formula & space group & case & functional & average isomer shift relative to EuF3 [mm/s] \\
\hline
EuVO2(SeO3)2 & P-1, triclinic & Eu-151 Mossbauer data & DFT (r2SCAN) & 0.6 \\
RbEu2I5 & P21/c, monoclinic & Eu-151 Mossbauer data & r²SCAN+rVV10 & -14.2 \\